SG4 predicts that WMoRe2Te8 (Imm2) (remark: doubtful: it includes the strain energy of another functional's geometry) has a formation energy per atom of 0.0 eV per atom.